Formula	Symmetry	Method	Energy of formation [eV per atom]
La8YCd	P4/m, #83	r²SCAN	-0.04
Cs2TiMo3O12	C2, #5	r²SCAN	-2.38
niobium oxynitride	Pbca, #61	r²SCAN+rVV10	-2.05
rhodium ditelluride	Pnma, #62	GGA-PBEsol	-0.42